We ran vdW-DF-C09 on a (110) thin film of NiAl (nickel monoaluminide) (≈14 Å thick, Al → Pt substitution at the outermost Al sites) and found that its mean density of states in a window of roughly ±0.2 eV centred on EF is 0.552 states/eV per atom.
When a (0001) slab of Au₂Ag intermetallic (P3̄m1) (7.0 Å slab) is calculated with r2SCAN+rVV10, the mean density of states in a window of roughly ±0.2 eV centred on EF is 0.280 states/eV per atom.
We ran GGA-PBEsol on a (110) slab of Fe₅Co₂ intermetallic (C2/m) (7.7 Å slab) (remark: doubtful) and found that its mean density of states in a window of roughly ±0.2 eV centred on EF is 0.886 states/eV per atom and its spin polarisation in the vicinity of the Fermi level is -56.47 %.
We ran GGA-PBE on a (010) thin film of barium aluminum arsenide (Ba₂AlAs) (approximately 8 Å thick, indexed in the ordered unit cell, with Sn on the outermost Al sites) and found that its mean density of states in a window of roughly ±0.2 eV centred on EF is 0.865 states/eV per atom.